First-principles data

Within TASK, interstitial H near the a-Hf0.5Zr0.5O2/a-SiO2 interface (4.5 Å into the amorphous Hf0.5Zr0.5O2 from interface 1, bonded to 1 O at charge +2, bonded to 1 Hf + 1 Zr at charge -2) (remark: one site in one model; the H stays a proton, with its electrons on the stack's own atoms; the same calculation in HSE06 missed its lab check) is found to have an effective correlation energy U_eff at charge state +1 of 5.31 eV.
interstitial C at the interfaces of SiO2 with both polar surfaces of 4H-SiC (0.5 Å into the 4H-SiC from interface 1, the Si face, (0001), of 4H-SiC against SiO2, bonded to 2 C + 1 Si at charge +2, bonded to 1 C + 3 Si at charge -2) was studied in TASK (remark: one site in one model; a lower state of another sort isn't counted; its depth differs with its charge; the same calculation in HSE06 missed its lab check), where its effective correlation energy U_eff at charge state -1 equals 0.96 eV.
Within HISS, a-In-Ga-Zn-O (In:Ga:Zn = 2:1:2) containing an O_i defect (at a site where it rests at charge 0 as a peroxide ion, with O bonded to Ga at 2.12 Å, In at 2.23 Å, and O bonded to Ga at 1.94 Å, Zn at 1.97 Å) (remark: a learned potential made the glass; not checked against measurements, and a related check on crystals missed; a single hole may be bound too weakly; one site in one model) is found to have an effective electron–electron correlation energy U of -0.94 eV.
interstitial H near the a-Al2O3/a-InGaZn4O7 interface (4.5 Å into the amorphous Al2O3 from interface 1, bonded to 1 O at charge +1, bonded to 2 Al at charge -1) was studied in DFT (r2SCAN) (remark: one site in one model; the same calculation in HSE06 missed its lab check), where its effective correlation energy U_eff at charge state 0 equals -3.47 eV.
substitutional N at the O site in a-InGaZnO with In:Ga:Zn = 1:3:2 (mean over sites) was studied in DFT (r2SCAN) (remark: a learned potential made the glass; not checked against measurements, and a related check on crystals missed; a single hole may be bound too weakly), where its effective electron–electron correlation energy U equals 0.31 eV.
missing O atom near the interface of amorphous Al2O3 with amorphous SiO2 (1.2 Å into the amorphous Al2O3 from interface 2, at a site bonded to 2 Al) was studied in hybrid DFT (HSE06) (remark: one site in one model; includes a wider rearrangement of the stack; not converged with the cell's size; a lower structure may be missing; this method missed its lab check), where its effective correlation energy U_eff at charge state +1 equals -0.80 eV.
N on O's site in amorphous In-Ga-Zn oxide (In:Ga:Zn = 4:1:1) (at an O site originally bonded to Ga at 1.82 Å, In at 2.11 Å, In at 2.17 Å) was studied in DD-PBE0 (remark: a learned potential made the glass; not checked against measurements, and a related check on crystals missed; a single hole may be bound too weakly; one site in one model), where its effective electron–electron correlation energy U equals 0.50 eV.
Within HISS, a +2 charged peroxide defect (self-trapped holes) in amorphous indium gallium zinc oxide (In:Ga:Zn = 1:1:2) (on atoms within a few Å of an O site at the top of the valence band, originally bonded to Ga at 1.84 Å, Zn at 1.91 Å, Zn at 1.97 Å) (remark: a learned potential made the glass; not checked against measurements, and a related check on crystals missed; a single hole may be bound too weakly; one site in one model) is found to have an effective electron–electron correlation energy U of -1.01 eV.
Within hybrid DFT (HSE06), interstitial O near the interface of amorphous SiO2 on amorphous InGaZnO4 (1.7 Å into the amorphous InGaZnO4 from interface 2, bonded to 1 O at charge +2, bonded to 1 Ga + 1 In + 1 Zn at charge -2) (remark: one site in one model; not converged with the cell's size; this method missed its lab check) is found to have an effective correlation energy U_eff at charge state +1 of 0.69 eV, an effective correlation energy U_eff at charge state 0 of 1.64 eV and an effective correlation energy U_eff at charge state -1 of -1.18 eV.
Within HISS, missing O atom near the interface of amorphous ZrO2 with amorphous Al2O3 (4.2 Å into the amorphous ZrO2 from interface 1, at a site bonded to 3 Zr) (remark: one site in one model; the same calculation in HSE06 missed its lab check) is found to have an effective correlation energy U_eff at charge state 0 of 0.39 eV and an effective correlation energy U_eff at charge state -1 of 0.19 eV.
a-In-Ga-Zn-O (In:Ga:Zn = 1:1:4) containing an O_i defect (at a site where it rests at charge 0 as a peroxide ion, with O bonded to Zn at 2.00 Å, In at 2.23 Å, and O bonded to Zn at 1.97 Å, Zn at 1.98 Å) was studied in HISS (remark: a learned potential made the glass; not checked against measurements, and a related check on crystals missed; a single hole may be bound too weakly; one site in one model; includes a lasting rearrangement of the glass; a lower form of another sort isn't counted), where its effective electron–electron correlation energy U equals -0.54 eV.
Within TASK, a Ga vacancy near the interface of pseudomorphic Al0.5Ga0.5N on GaN(0001) (6.0 Å into the Al0.5Ga0.5N from interface 2, the N face, (000-1), of GaN against Al0.5Ga0.5N, at a site bonded to 4 N) (remark: one site in one model; the defect moves or rebonds away from this site; a broken-symmetry spin state; the same calculation in HSE06 missed its lab check) is found to have an effective correlation energy U_eff at charge state +2 of -1.04 eV and an effective correlation energy U_eff at charge state +1 of 0.59 eV.
Within DD-PBE0, substitutional N at the O site in a-InGaZnO with In:Ga:Zn = 1:2:1 (at an O site originally bonded to Zn at 1.87 Å, Zn at 1.91 Å, In at 1.99 Å) (remark: a learned potential made the glass; not checked against measurements, and a related check on crystals missed; a single hole may be bound too weakly; one site in one model; includes a lasting rearrangement of the glass) is found to have an effective electron–electron correlation energy U of 0.38 eV.
Within TASK, an N dangling bond (backed by two Si) near the interface of SiO2 on Si3N4 (model 2) (1.2 Å into the amorphous Si3N4 from interface 2) (remark: one site in one model; the same calculation in HSE06 missed its lab check) is found to have an effective correlation energy U_eff at charge state 0 of 1.74 eV.
O_i defect in amorphous In-Ga oxide, cation ratio In:Ga = 1:1 (at a site where it rests at charge 0 as a peroxide ion, with O bonded to Ga at 1.90 Å, In at 2.43 Å, and O bonded to In at 2.12 Å, In at 2.14 Å) was studied in HISS (remark: a learned potential made the glass; not checked against measurements, and a related check on crystals missed; a single hole may be bound too weakly; one site in one model), where its effective electron–electron correlation energy U equals -1.19 eV.
N on O's site in amorphous In-Zn oxide (In:Zn = 1:3) (at an O site originally bonded to In at 2.08 Å, In at 2.11 Å, Zn at 2.15 Å, In at 2.35 Å) was studied in DD-PBE0 (remark: a learned potential made the glass; not checked against measurements, and a related check on crystals missed; a single hole may be bound too weakly; one site in one model), where its effective electron–electron correlation energy U equals -0.76 eV.
Within DFT (r2SCAN), a-In-Ga-Zn-O (In:Ga:Zn = 5:1:6) containing an O_i defect (at a site where it rests at charge 0 as a peroxide ion, with O bonded to Zn at 2.15 Å, In at 2.26 Å, Zn at 2.45 Å, and O bonded to Zn at 2.01 Å, In at 2.23 Å, Ga at 2.32 Å) (remark: a learned potential made the glass; not checked against measurements, and a related check on crystals missed; a single hole may be bound too weakly; one site in one model; includes a lasting rearrangement of the glass) is found to have an effective electron–electron correlation energy U of -0.37 eV.
substitutional N at the O site in a-InGaZnO with In:Ga:Zn = 1:4:1 (at an O site originally bonded to Ga at 1.81 Å, Ga at 1.93 Å, Ga at 1.94 Å) was studied in HISS (remark: a learned potential made the glass; not checked against measurements, and a related check on crystals missed; a single hole may be bound too weakly; one site in one model; includes a lasting rearrangement of the glass), where its effective electron–electron correlation energy U equals -0.69 eV.
Within DD-PBE0, N on O's site in amorphous InGaZnO4 of low density (4.75 g/cm³) (at an O site originally bonded to Ga at 1.84 Å, In at 2.04 Å, In at 2.11 Å) (remark: a learned potential made the glass; not checked against measurements, and a related check on crystals missed; a single hole may be bound too weakly; one site in one model) is found to have an effective electron–electron correlation energy U of 1.02 eV.
an O vacancy near the interface of amorphous HfO2 on amorphous In3GaZn2O8 (6.4 Å into the amorphous In3GaZn2O8 from interface 1, at a site bonded to 1 Ga + 2 In + 1 Zn) was studied in hybrid DFT (HSE06) (remark: one site in one model; not converged with the cell's size; a lower structure may be missing; this method missed its lab check), where its effective correlation energy U_eff at charge state +1 equals -1.81 eV.
As on In's site near the interface of Al2O3 on In-terminated InAs(001) (6.8 Å into the InAs from interface 1, the upper cation-terminated (001) face of InAs against Al2O3, at a site bonded to 4 As) was studied in TASK (remark: one site in one model; the same calculation in HSE06 missed its lab check), where its effective correlation energy U_eff at charge state +1 equals 0.14 eV.
a threefold-coordinated Si atom (Si_3≡Si•) near the interface of La-doped HfO2/SiO2 on Si(001) (0.7 Å into the Si from interface 4, the lower (001) face of Si against SiO2) was studied in TASK (remark: one site in one model; the same calculation in HSE06 failed its lab check), where its effective correlation energy U_eff at charge state 0 equals 1.00 eV.
Within hybrid DFT (HSE06), a Si vacancy near the interface of SiO2 on Si(110) (4.7 Å into the Si from interface 1, at a site bonded to 4 Si) (remark: one site in one model; a nearby site is lower; a lower state of another sort isn't counted; this method missed its lab check) is found to have an effective correlation energy U_eff at charge state +1 of 0.07 eV and an effective correlation energy U_eff at charge state 0 of 0.91 eV.
interstitial H near the interface of Al2O3 on As-terminated In0.5Ga0.5As(001) (9.2 Å into the In0.5Ga0.5As from interface 1, the upper As-terminated (001) face of In0.5Ga0.5As against Al2O3, bonded to 1 As + 1 In at charge +1, bonded to 1 Ga at charge -1) was studied in HISS (remark: one site in one model; its depth differs with its charge; the same calculation in HSE06 missed its lab check), where its effective correlation energy U_eff at charge state 0 equals -0.70 eV.